First-principles data

LAK on r²SCAN geometries gives an O atom (bonded to 1 In and 3 Zn; 3.48 Å from the defect) at an O vacancy holding one H (charge -1; as H on metal; the missing O was bonded to 4 Zn; nearest metals Zn at 1.8 Å, Zn at 1.9 Å, Zn at 2.2 Å, Zn at 2.8 Å and Zn at 3.4 Å) in amorphous In-Zn oxide (In:Zn = 1:5) (remark: such values missed their lab check; a learned potential made the glass; it may ionize in a larger cell; metals trap two of the electrons, and in HSE06 such forms are almost never as stable as charge +1) a quadrupole coupling C_Q of ¹⁷O of 0.91 MHz.